Compound  Space group  Method  Result
RbTaV<sub>2</sub>O<sub>8</sub>  #62  DFT (r2SCAN)  absolute value of eQV_zz/h at the tantalum nucleus 354 MHz; highest ν<sub>NQR</sub>(Ta) 75.1 MHz
Hf<sub>3</sub>Mo<sub>2</sub>Pd  #65  DFT (r2SCAN)  absolute value of eQV_zz/h at the palladium nucleus 160 MHz; highest ν<sub>NQR</sub>(Pd) 47.5 MHz
NaBeSb  #194  DFT (r2SCAN)  absolute value of eQV_zz/h at the beryllium nucleus 1.11 MHz; highest ν<sub>NQR</sub>(Be) 0.554 MHz; EFG tensor eigenvalue V<sub>zz</sub> for Sb 5.28 ×10²¹ V/m²; asymmetry parameter η of the Sb EFG tensor 0.00; absolute value of eQV_zz/h at the antimony nucleus 69.3 MHz; highest ν<sub>NQR</sub>(Sb) 20.8 MHz
TiNiPd3  C2/m  DFT (r2SCAN)  absolute value of eQV_zz/h at the nickel nucleus 12.2 MHz; highest ν<sub>NQR</sub>(Ni) 6.34 MHz
CaZrO<sub>3</sub>  #140  DFT (r2SCAN)  absolute value of eQV_zz/h at the zirconium nucleus 9.79 MHz; highest ν<sub>NQR</sub>(Zr) 2.94 MHz
Ca2Pd2Ag  C2/c  DFT (r2SCAN)  absolute value of eQV_zz/h at the palladium nucleus 186 MHz; highest ν<sub>NQR</sub>(Pd) 50.8 MHz; EFG tensor eigenvalue V<sub>zz</sub> for Ag -8.57 ×10²¹ V/m²; asymmetry parameter η of the Ag EFG tensor 0.18
BaAg<sub>6</sub>Ge<sub>2</sub>  #123  DFT (r2SCAN)  absolute value of eQV_zz/h at the germanium nucleus 41.6 MHz; highest ν<sub>NQR</sub>(Ge) 6.93 MHz
BaCeCuS<sub>3</sub>  #63  r²SCAN+rVV10  absolute value of eQV_zz/h at the copper nucleus 9.94 MHz; highest ν<sub>NQR</sub>(Cu) 5.00 MHz
RbLiPtBr<sub>6</sub>  #149  r²SCAN+rVV10  absolute value of eQV_zz/h at the lithium nucleus 0.023 MHz; highest ν<sub>NQR</sub>(Li) 0.011 MHz; EFG tensor eigenvalue V<sub>zz</sub> for Br 56.9 ×10²¹ V/m²; asymmetry parameter η of the Br EFG tensor 0.16; absolute value of eQV_zz/h at the bromine nucleus 425 MHz; highest ν<sub>NQR</sub>(Br) 213 MHz
La<sub>2</sub>Rh<sub>6</sub>GeB  #59  DFT (r2SCAN)  absolute value of eQV_zz/h at the germanium nucleus 10.6 MHz; highest ν<sub>NQR</sub>(Ge) 1.76 MHz; EFG tensor eigenvalue V<sub>zz</sub> for B 0.31 ×10²¹ V/m²; asymmetry parameter η of the B EFG tensor 0.60; absolute value of eQV_zz/h at the boron nucleus 0.301 MHz; highest ν<sub>NQR</sub>(B) 0.159 MHz
ScHf<sub>3</sub>Zr<sub>2</sub>N<sub>6</sub>  #12  DFT (r2SCAN)  absolute value of eQV_zz/h at the zirconium nucleus 3.14 MHz; highest ν<sub>NQR</sub>(Zr) 0.919 MHz
garnet-type Mn<sub>3</sub>Fe<sub>2</sub>Ge<sub>3</sub>O<sub>12</sub>  -  r²SCAN+U  absolute value of eQV_zz/h at the oxygen nucleus 5.18 MHz; highest ν<sub>NQR</sub>(O) 1.54 MHz
WFeCo<sub>2</sub>  #123  DFT (r2SCAN)  absolute value of eQV_zz/h at the cobalt nucleus 6.34 MHz; highest ν<sub>NQR</sub>(Co) 1.33 MHz
RuIr2Ga4  I4/mmm  DFT (r2SCAN)  absolute value of eQV_zz/h at the gallium nucleus 39.0 MHz; highest ν<sub>NQR</sub>(Ga) 19.5 MHz
ordered LaZn<sub>2</sub>In<sub>0.5</sub>Ga<sub>1.5</sub>  #115  DFT (r2SCAN)  absolute value of eQV_zz/h at the indium nucleus 247 MHz; highest ν<sub>NQR</sub>(In) 41.2 MHz
Cs<sub>2</sub>Zn<sub>2</sub>Si<sub>8</sub>O<sub>19</sub>  #5  DFT (r2SCAN)  absolute value of eQV_zz/h at the zinc nucleus 15.1 MHz; highest ν<sub>NQR</sub>(Zn) 4.19 MHz